Calculated properties

Task: estimate the r²SCAN+rVV10 result for a neutral Ca atom on In's site in clean InN(10-10) (1.61 nm² cell).
Answer: average Ca–host bond length in the topmost atomic layer 2.47 Å, average Ca–host bond length for Ca in the second atomic layer 2.30 Å, average Ca–host bond length for Ca in the third atomic layer 2.31 Å, average Ca bond length to host neighbours, 4th atomic layer 2.31 Å and average Ca–host bond length for Ca in the sixth atomic layer 2.30 Å

Q: What does r²SCAN give for an O atom (bonded to 2 Ga and 1 Zn; 2.86 Å from the defect) at an O vacancy (charge +2; the missing O was bonded to 2 In and 1 Ga; nearest metals Ga at 2.1 Å, In at 2.3 Å, In at 3.2 Å, In at 3.2 Å and Zn at 4.0 Å) in low-density amorphous InGaZnO4 (4.75 g/cm³) (remark: not checked against measurements; a learned potential made the glass; includes a lasting rearrangement of the glass; without the cell's charged background, about 0.2 eV higher per unit of positive charge; with the core hole its sign may differ)?
A: The initial-state chemical shift of the O 1s binding energy from its mean in the defect-free film is 0.16 eV and the O 1s BE shift (initial state only, same atom, defective minus pristine) is 0.13 eV.

Q: What does r²SCAN give for an aluminum–lithium defect pair (Al(Zn)–Li(Zn)) in zinc-blende ZnSe (F-43m) (charge 0, Cs symmetry, local vibrational mode: the 2nd highest of 6)?
A: The harmonic frequency shift on replacing the defect's ⁷Li with ⁶Li is 29.5 1/cm.

Q: What does r²SCAN+rVV10 give for the reaction O-H* + Fe(iPr-amd)2 → O-Fe(iPr-amd)* + HiPr-amd (first ligand exchange; iPr-amd = N,N'-diisopropylacetamidinato) on hydroxylated monoclinic HfO2(-111) with 2.3 terminal and 2.3 bridging OH/nm² (1.31 nm² cell) (remark: crowded by its periodic images)?
A: The ZPE(TS) − ZPE(adsorbed state) is -0.11 eV and the ZPE correction to the apparent activation barrier, measured from the separated reactants is -0.12 eV.

Task: estimate the r²SCAN-D4/SMD//B3LYP-D4 result for the aqueous cleavage of the Si-O bond of Si(OH)-O at a corner of the cube Si8O12, whose other corners bear H (a cluster model of SiO2) by water (helped by H3PO4) (3 further explicit waters, etchant at 1 mol/L, associative path) (remark: this method missed its lab check).
Answer: Gibbs free energy of the reactant complex relative to the separated reactants at 25 °C 6.5 kJ mol⁻¹, Gibbs free energy of the intermediate (adduct) relative to the separated reactants at 25 °C 79.6 kJ mol⁻¹, Gibbs free energy of TS2 (Si–O bond cleavage with H transfer) relative to the separated reactants at 25 °C 84.7 kJ mol⁻¹ and Gibbs free energy of the product complex relative to the separated reactants at 25 °C 17.2 kJ mol⁻¹

Task: estimate the harmonic transition-state theory on rev-vdW-DF2 result for the reaction Ru(PhEt)(chd)* → Ru(cyclo[C(CH2CH2)CHCHCHCHCH])(chd)* + H* on Ru(10-15) precovered with 5.9 CO per nm² (1.69 nm² cell, PhEt: ethylbenzene, chd: 1,3-cyclohexadiene) (remark: this method missed its lab check on clean surfaces' barriers; may be too fast, as any rise to the separated fragments isn't counted).
Answer: log10 of the reactive sticking probability at 300 °C, assuming no blocking by the layer 0.0

Q: What does rev-vdW-DF2 give for N migration (outward) at ScSi(010) (Sc termination) (axes c < a < b, the most weakly bound atom of an adsorbed layer of 5.2 N atoms/nm² (3 per cell), with the others left on the surface, from its most stable site 2.15 to 4.3 Å deep to that up to 2.15 Å deep) (remark: not checked against measurements)?
A: The overall electronic energy barrier (w/o ZPVE) is 1.26 eV, the zero-point energy correction to the barrier is -0.01 eV and the frequency factor at 300 °C is 6e+12 s⁻¹.

Q: What does r²SCAN+rVV10 give for a tetragonal PbZr0.5Ti0.5O3(001) thin film (space group P4mm) with nickel (001) top and bottom electrodes shorted together (17 cation planes thick, ending in PbO, ordered alloy, fcc Ni strained to fit the film, single domain, planes counted from the interface that the polarization points away from) (remark: not checked against measurements; an interface reacted)?
A: The avg. cation Bader charge, cation plane no. 1 is 1.26 e, the avg. cation Bader charge, cation plane no. 2 is 2.43 e, the avg. cation Bader charge, cation plane no. 3 is 1.39 e, the avg. cation Bader charge, cation plane no. 4 is 2.46 e, the avg. cation Bader charge, cation plane no. 5 is 1.40 e and the avg. cation Bader charge, cation plane no. 6 is 2.45 e.

Task: estimate the rev-vdW-DF2//r²SCAN+rVV10 result for the etch step (*O)SiF3 + HCl(g) → *OH + SiClF3(g) (HCl breaking the last Si-O back bond; once the site has reacted with 2 HF) on α-cristobalite SiO2(101) with 4.9 NH2 per nm² (1.63 nm² cell) (remark: not checked against measurements; a proton is already shared or passed in the adsorbed state; the surface is metastable, as it has a lower form).
Answer: adsorption energy E_ads before reaction (negative = exothermic) -0.86 eV

Q: What does r²SCAN give for o-ZrO2 (Pca2_1) anion-codoped with N (1.56% of the anion sites) and Cl (1.56% of the anion sites) (stress-free, Zr32O62NCl cell, uniform polarization reversal with the polar and spacer layers swapping roles) (remark: not checked against measurements)?
A: The energy of the switched state relative to the initial state, with the dopant sites unchanged is 34.8 meV per formula unit and the spontaneous polarisation along c, taken as half the switched charge is 46.7 μC/cm2.

Q: What does r²SCAN+rVV10//rev-vdW-DF2 give for the reaction Al(EtCp)I* → AlI* + (EtCp)* on Al-terminated Ni2Al3(10-11) (remark: the same calculation in rev-vdW-DF2 missed its lab check; no saddle, as the path falls straight to the products)?
A: The barrier along the proposed path, relative to the adsorbed reactant is 0.13 eV.

Q: What does r²SCAN give for a sodium–fluorine defect pair (Na(Ca)–F(i)) in CaF2 (Fm-3m) (charge 0, Cs symmetry, atom: the defect's F, with 2 F, 1 Na and 1 Ca as neighbours) (remark: the structure may be metastable in r2SCAN; the structure changed as it relaxed)?
A: The largest wavenumber from the one-atom partial Hessian (rest of the lattice frozen) is 456 1/cm, the single-atom vibrational frequency along the axis of intermediate stiffness with all other atoms frozen is 405 1/cm and the Einstein wavenumber along the softest principal axis (all other atoms fixed) is 223 1/cm.

Q: What does r²SCAN give for Ti replacing Hf at the metal-centered coherent twin boundary (cations on the twin plane), (111), in HfN (Fm-3m)?
A: The titanium Bader net charge at the nearest site to the fault plane is 1.44 e, the d_min(Ti–X) at the site nearest the fault plane, X = any neighboring atom is 2.303 Å, the Bader charge of Ti far from the fault is 1.62 e, the d_NN(Ti) far from the fault is 2.252 Å and the ΔV_rel at a site remote from the fault plane is -3.3 Å^3.

Task: estimate the RPBE//r²SCAN+rVV10 result for the ligand transfer F* + SiHCl(CH3)2 → Cl* + SiHF(CH3)2, which hands Cl to a top Ga atom (originally bonded to 6 F) on sixfold-coordinated site on GaF3(01-12) (2.01 nm² cell) (remark: not checked against measurements).
Answer: E_ads before reaction (negative = bound) -0.12 eV, net reaction energy including product desorption, relative to the separated reactants -0.46 eV, reaction energy before product desorption, relative to the separated reactants -0.67 eV and product desorption energy 0.22 eV

Q: What does r²SCAN give for mode I cleavage on (001) in TaP (I41md) (NbAs-type structure, cut between atomic planes 1.90 Å apart, with Ta outermost on one side and P on the other) (remark: r2SCAN probably overstates the clean faces' magnetism)?
A: The traction at a rigid opening displacement of 0.15 Å is 19.2 GPa, the traction at a rigid opening displacement of 0.3 Å is 30.8 GPa, the traction at a rigid opening displacement of 0.45 Å is 36.9 GPa, the traction at a rigid opening displacement of 0.6 Å is 39.0 GPa, the traction at a rigid opening displacement of 0.8 Å is 36.5 GPa and the traction at a rigid opening displacement of 1.05 Å is 30.2 GPa.

Q: What does r²SCAN give for an O atom (bonded to 1 In and 2 Ga; 3.89 Å from the defect) at interstitial H (charge -1; as a hydroxyl; nearest metals Ga at 2.6 Å, Ga at 2.6 Å, Ga at 2.8 Å, Ga at 2.8 Å and In at 3.0 Å) in a-In-Ga-O (cation ratio In:Ga = 1:5) (remark: such values missed their lab check; a learned potential made the glass; the structure isn't a minimum in HSE06; metals trap two of the electrons, and in HSE06 such forms are almost never as stable as charge +1; includes a lasting rearrangement of the glass)?
A: The C_Q(¹⁷O) is 4.91 MHz and the EFG asymmetry parameter η is 0.21.